compound, space group, case, functional, N(E) within ~0.4 eV of EF [states/eV per atom]
VWRh6, #187, "Ti at the vanadium position (Ti_V), 1 in 6", hybrid DFT (HSE06), 0.509